DFT results

HSE06 run on wurtzite aluminium nitride, (V_Al–H_i) defect complex, charge state -1, total spin 1/2, point group approx. Cs finished: net spin on all the Al atoms = 0.00 electrons, net spin on all the H atoms = 0.01 electrons, net spin on all the N atoms = 0.99 electrons
DD-PBE0 on HSE06 geometries run on theta-aluminium oxide, N_O, charge state 0, total spin 1/2, O site with CN = 3 (avg. O–Al 1.79 Å), point group ≈ Cs finished: net spin on all the Al atoms = 0.00 electrons, net spin on all the N atoms = 0.87 electrons, net spin on all the O atoms = 0.13 electrons